Computed values

Crystal	System	Functional	Remark	Result
tetragonal (P42/nmc) ZrO2 with Si on 6.25% of the cation sites and Ce on 6.25% of the cation sites	stress-free, one quasi-random Zr28Si2Ce2O64 cell	PBEsol	the same calculation in r2SCAN+rVV10 missed its lab check; the cell is held, and may deform if free	mean static relative permittivity at constant strain 34.5; minimum principal value of the static relative permittivity tensor at fixed strain 33.0; intermediate principal component of the static permittivity tensor (clamped) 33.0; largest principal static dielectric constant at fixed strain 37.4
La-substituted m-phase ZrO$_{2}$ (P21/c) with a La cation fraction of 6.25% and a compensating O-vacancy fraction of 1.56%	film constrained in plane to the (001) net of the polar phase, biaxially strained by +2%, own lowest-energy orientation, alloy modeled by one Zr$_{30}$La$_{2}$O$_{63}$ SQS	PBEsol	not checked against measurements	mean static relative permittivity at constant strain 21.5; ε$_{zz}$(0) at fixed strain, z along the film normal, long and twofold axes perpendicular to z 24.6; average high-frequency dielectric constant ε$_{∞}$ 5.24; minimum principal value of the static relative permittivity tensor at fixed strain 18.3; intermediate principal component of the static permittivity tensor (clamped) 21.7; largest principal static dielectric constant at fixed strain 24.6
N-substituted t-phase Hf$_{0.5}$Zr$_{0.5}$O$_{2}$ (space group P42/nmc), 3.12% of anion sites N, 1.56% of O sites vacant for charge compensation	zero stress, one Hf$_{16}$Zr$_{16}$O$_{61}$N$_{2}$ special quasirandom structure (SQS)	r2SCAN	the same calculation in r2SCAN+rVV10 missed its lab check	mean static relative permittivity at constant strain 65.9; minimum principal value of the static relative permittivity tensor at fixed strain 19.8; intermediate principal component of the static permittivity tensor (clamped) 57.0; largest principal static dielectric constant at fixed strain 121.0
polar orthorhombic (Pca21) ZrO2 with Sn on 6.25% of the cation sites	stress-free, one quasi-random Zr30Sn2O64 cell	LDA	-	mean static relative permittivity at constant strain 24.3; static relative permittivity ε$_{r}$ along the long axis a at constant strain 20.8; constant-strain static dielectric constant, b-axis component 26.2; static dielectric constant along the polar c axis at fixed strain 25.9